Simulation summary

GGA-PBEsol run on BaO:Mg (rock salt, 2 Mg_Ba in 16 f.u.), single SQS, zero stress, Cm, pseudocubic a ≤ b ≤ c, monodomain, 0 K, clamped (remark: the same calculation in r2SCAN+rVV10 missed its lab check; the cell is polar, so this may be a frozen ferroelectric's response) finished: static relative permittivity εr (lowest principal value) = 32.6, intermediate principal component of the diagonalized static dielectric tensor = 32.7, maximum static dielectric eigenvalue ε_max = 35.4
GGA-PBEsol run on a (001) superlattice of perovskite SrTiO3 and SrHfO3, 2 and 2 cation planes in turn, stress-free, space group Pmc21, pseudocubic axes a ≤ b, single domain at 0 K and fixed strain (remark: the same calculation in r2SCAN+rVV10 missed its lab check; the cell is polar, so this may be a frozen ferroelectric's response; omits the quantum motion that keeps real SrTiO3 non-polar) finished: static relative permittivity εr (lowest principal value) = 31.2, intermediate principal component of the diagonalized static dielectric tensor = 38.2, maximum static dielectric eigenvalue ε_max = 47.5
GGA-PBEsol run on SrO:Be (rock salt, 1 Be_Sr in 16 f.u.), R3m, relaxed at zero stress, pseudocubic axes a ≤ b ≤ c, monodomain, mechanically clamped response at 0 K (remark: the same calculation in r2SCAN+rVV10 missed its lab check) finished: static relative permittivity εr (lowest principal value) = 17.0, intermediate principal component of the diagonalized static dielectric tensor = 17.9, maximum static dielectric eigenvalue ε_max = 17.9
GGA-PBEsol run on LaLuO3 perovskite, (111) film at 0% biaxial strain, space group Pnma, pseudocubic axes a ≤ b ≤ c, single domain at 0 K and fixed strain (remark: not checked against measurements) finished: static relative permittivity εr (lowest principal value) = 26.4, intermediate principal component of the diagonalized static dielectric tensor = 29.6, maximum static dielectric eigenvalue ε_max = 37.6
DFT-LDA run on Ruddlesden-Popper Sr5Ti4O13 with 2 Zr for Ti in 2 formula units, lowest arrangement found, stress-free, space group Cc, the ideal Ruddlesden-Popper cell's axes a ≤ b, single domain at 0 K and fixed strain (remark: the same calculation in r2SCAN+rVV10 missed its lab check; the cell is polar, so this may be a frozen ferroelectric's response) finished: static relative permittivity εr (lowest principal value) = 33.4, intermediate principal component of the diagonalized static dielectric tensor = 143, maximum static dielectric eigenvalue ε_max = 151